Computed values

| Crystal | Theory | BE [eV] | log10 of the threshold voltage shift in mV | log₁₀ of the gate dielectric leakage in A/cm² | Random telegraph noise as log₁₀(RTN/µV) |
|---|---|---|---|---|---|
| threefold-coordinated F adjacent to Y in 3 nm HfO2 on 1.4 nm SiO2 | VASP (PBEsol, Makov-Payne) | 0.518 | -0.684 | -3.99 | 2.25 |